DFT results

When PtNiPdSi2 (space group No. 26) is calculated with DFT-LDA (remark: doubtful: it includes the strain energy of another functional's geometry), the excess enthalpy over a mechanical mixture of P4/mbm PdNi2Si2 and P4/mbm PdPt2Si2 is 25.18 meV/atom. We ran DFT-LDA on Pt3NiPd2Si4 (space group No. 38) (remark: doubtful: it includes the strain energy of another functional's geometry) and found that its excess enthalpy over a mechanical mixture of P4/mbm PdNi2Si2 and P4/mbm PdPt2Si2 is 16.79 meV/atom.